Computed values

Mn2Pb2STe3 (C2/m) was studied in DFT (LDA) (remark: not the ground state), where its largest local spin magnetic moment μ_spin equals 4.489 μB. Within BEEF-vdW, NaAuSe (Cmcm) is found to have an average electron effective mass of 0.52 mₑ.